Calculated properties

Task: estimate the r²SCAN+rVV10 result for a free-standing (110)-cut membrane of rutile-structured SnO2 (P42/mnm) comprising 6 cationic layers (2×1 cell, bare, 2 Ga_Sn + 1 V_O per 43 Å² cell, dopants in the second cation layer) (remark: not checked against measurements).
Answer: average effective coordination number of Ga 4.9, mean gallium bond length ⟨d⟩ 1.946 Å, mean Ga Bader charge 1.96 e, d_min(Ga–Ga) 3.31 Å, shortest Ga–vacancy distance d(Ga–V_O) 2.31 Å and average change in host bond vectors far from the dopant sites 0.01 Å

Task: estimate the PBEsol on HSE06 geometries result for Bi on Ge's site next to S on Ge's site in diamond-cubic Ge (Fd-3m) (at the measured lattice, charge 0, spin 1/2, about Cs symmetry, nucleus: Ge with 4 Ge at 2.45 Å, 4.0 Å from the atom with the most spin, mean of 2 alike) (remark: this charge is never the stable one; sensitive to the k-mesh; the isotropic part lacks core polarization).
Answer: ⁷³Ge Fermi contact hyperfine interaction -21.4 MHz and ⁷³Ge axial hyperfine parameter b (defined by A∥ = a + 2b) -1.47 MHz

Q: What does DFT-r2SCAN give for a Zn atom (bonded to 4 O; 3.91 Å from the defect) at an O vacancy with one H 2.3 Å away (charge -1; as H on metal; the missing O was bonded to 1 Ga and 3 Zn; the metals nearest to the vacant site are Zn at 1.3 Å, Ga at 1.5 Å, Zn at 2.0 Å, Zn at 2.4 Å and Zn at 3.5 Å) in amorphous Ga-Zn mixed oxide with a molar Ga-to-Zn ratio of 1:5 (remark: not checked against measurements; a learned potential made the glass; metals trap two of the electrons, and in HSE06 such forms are almost never as stable as charge +1; without the cell's charged background, about 0.2 eV higher per unit of positive charge; with the core hole its sign may differ)?
A: The Zn 1s binding energy shift in the initial-state approximation, relative to the Zn mean in the pristine film is -0.05 eV and the Zn 1s binding energy shift in the initial-state approximation, relative to the same atom without the defect is 0.27 eV.

Task: estimate the DD-r²SCAN result for a defect pair of a substitutional Ga impurity at the Si site and a substitutional P impurity at the Si site in alpha-quartz SiO2 (lowest-energy structure taken separately for each charge) (remark: not checked against measurements).
Answer: (+/0) level relative to the valence band maximum 2.22 eV, pressure derivative of the (+1/0) level position above the valence-band maximum 13 meV/GPa and d[EC − ε(+1/0)]/dP 116 meV/GPa

Task: estimate the harmonic transition-state theory on optB88-vdW//rev-vdW-DF2 result for the reaction of adsorbed RhCl(PF3)2 with adsorbed Si to give adsorbed Rh(PF3)2 and adsorbed SiCl on Rh(211) pre-covered with 4.5 Si atoms per nm² (slab area 1.78 × 10⁻¹⁴ cm² per cell) (remark: the same calculation in rev-vdW-DF2 missed its lab check on clean surfaces' barriers; a bond is so stretched that an adsorbate may be little more than its pieces; it may split as it lands; may be too fast, as any rise to the separated fragments isn't counted).
Answer: base-10 logarithm of the per-site forward rate constant in s⁻¹ at 200 °C and unit coverages 6.4, base-10 logarithm of the per-site forward rate constant in s⁻¹ at 300 °C and unit coverages 7.5 and base-10 logarithm of the per-site forward rate constant in s⁻¹ at 400 °C and unit coverages 8.3

Task: estimate the DFT-HSE06 result for Fe migration by the vacancy mechanism in cubic Y2O3 (Ia-3) (path: the lowest for long-range travel, on Y's site, paired with a vacancy of Y, charge -3) (remark: not checked against measurements).
Answer: migration energy ΔEm 2.34 eV

Q: What does BEEF-vdW on rev-vdW-DF2 geometries give for an ordered monolayer of the phosphonic acid C12H11O3P (R-PO(OH)2 → RPO3H* + H*, R = biphenyl-4-yl, H* on a surface anion) on pristine (-111) facet of monoclinic-phase HfO2 (remark: not checked against measurements; a small difference, which magnifies errors)?
A: The ΔE_rxn per additional molecule for a coverage change from 2.29 to 4.58 nm⁻² (exothermic if negative) is -1.2 eV.

Q: What does DFT (LDA) give for (Sr, Zr)-codoped w-AlN with Sr on 12.5% and Zr on 12.5% of cation sites (fully relaxed, one Al36Sr6Zr6N48 SQS, lowest unconstrained polarization switching pathway found for 48 f.u.) (remark: not checked against measurements)?
A: The energy barrier for polarization reversal is 47.1 meV per formula unit.

Task: estimate the RPBE//rev-vdW-DF2 result for the reaction Ru(cymene)(tmm)* → Ru(cymene)* + tmm* on Ru(0001) precovered with 3.8 NH per nm² (1.59 nm² cell, cymene: p-cymene, tmm: trimethylenemethane) (remark: the path may rise further; only an estimate, as no saddle converged).
Answer: ETS − E(gas-phase reactant) 2.88 eV

Task: estimate the optB88-vdW//rev-vdW-DF2 result for the reaction Co(acac)2* → Co(CH3C(O)CHC(CH2)O)(acac)* + H* on Co/Si-terminated CoSi(100) precovered with 6.4 Cl per nm² (1.56 nm² cell, acac: acetylacetonate) (remark: the same calculation in rev-vdW-DF2 missed its lab check on clean surfaces' barriers; it binds differently on the clean surface).
Answer: transition-state destabilisation relative to the clean surface, both energies referenced to the gas (positive = less stable) 2.34 eV

Task: estimate the DFT-HSE06 result for a defect pair of a substitutional Zn impurity at the Al site and a H interstitial in α-Al2O3 (R-3c) (charge +2, spin 1, about C1 symmetry, nucleus: Al with 6 O at 1.83 to 2.02 Å, 2.0 Å from the atom with the most spin).
Answer: ²⁷Al CQ 5.80 MHz, η 0.21, spin-up minus spin-down electron count in the atom's Voronoi cell -0.010 electrons, s-orbital spin population in the atom's PAW sphere -0.003 electrons, PAW-sphere p spin population of the atom -0.006 electrons and d contribution to the site's PAW-sphere spin magnetisation -0.003 electrons

Task: estimate the DFT-HSE06 result for In_P defect close to the pseudomorphic In0.5Ga0.5As-on-InP(001) interface (2.1-Å depth into InP relative to interface 1, bonded to 4 In atoms) (remark: one site in one model; this method missed its lab check).
Answer: (0/-1) charge transition level above the VBM of InP 0.95 eV and conduction band minimum of InP minus the (0/-1) charge transition level 0.37 eV

Task: estimate the PBEsol on r²SCAN geometries result for Ni on Ru's site in RuTi (Pm-3m) (remark: not checked against measurements).
Answer: heat of solution of nickel (references: bulk Ni and bulk Ru) 1.06 eV

Q: What does DFT-HSE06 give for a defect pair of a substitutional Sc impurity at the Hf site and a H interstitial in hafnium zirconium oxide HfZrO4 (Pc) (polar orthorhombic phase, Hf and Zr in alternate (001) planes, charge -1, spin 1/2, about C1 symmetry, nucleus: Zr with 7 O at 2.04 to 2.29 Å, 3.55 Å from the atom with the most spin) (remark: hardly checked against measurements for such a metal; this charge is never the stable one; much of the isotropic part may be the PAW potential's error; the isotropic part is numerically unsure by about 3 MHz; the orbital term is left out, and may be large; the isotropic part lacks core polarization)?
A: The ⁹¹Zr hyperfine interaction tensor eigenvalue closest to zero is -9.28 MHz, the ⁹¹Zr principal hyperfine coupling constant of intermediate magnitude is -10.5 MHz and the ⁹¹Zr hyperfine interaction tensor eigenvalue of greatest magnitude is -11.7 MHz.

Q: What does DFT-r2SCAN give for MgZnO2(Pmc21):Mo_Zn 12.5%, 2.6×10²¹ cm⁻³ (ordered alloy, periodic array of neutral dopants, at the undoped r2SCAN lattice, third-lowest competing form, site symmetry m) (remark: not checked against measurements)?
A: The energy relative to the preferred form with site symmetry m is 0.14 eV, the mean bond distance between the molybdenum atom and its first neighbours is 2.127 Å, the minimum nearest-neighbor bond length d_min of Mo is 2.019 Å, the maximum nearest-neighbour distance of Mo is 2.214 Å, the off-centre displacement of molybdenum is 0.30 Å and the spin magnetic moment per dopant atom is 3.9 Bohr magnetons.

Q: What does r²SCAN+rVV10 give for an isolated Ag atom adsorbed on the basal plane of single-layer 1T-PtS2 (remark: this method missed its lab check on metal adatoms; may depend on the cell and k-mesh)?
A: The Eb of the adatom relative to the free atom (negative = bound) is -1.397 eV.